Calculated properties

Q: What does HSE give for BeZn3Se4 (space group P-43m) (remark: doubtful: it includes the strain energy of another functional's geometry)?
A: The energy of mixing ΔE$_{mix}$ (reference states: ZnSe and BeSe, both in space group F$\bar{4}$3m) is 19.05 meV/atom.

Q: What does HSE give for BeZnSe2 (space group P-4m2) (remark: doubtful: it includes the strain energy of another functional's geometry)?
A: The energy of mixing ΔE$_{mix}$ (reference states: ZnSe and BeSe, both in space group F$\bar{4}$3m) is 31.73 meV/atom.